Computed values

- F3HPb in #11: r²SCAN electrons per atom (filled shells, F 2p) 5.6, band centre from the valence band top (filled shells, F 2p) -2.82 eV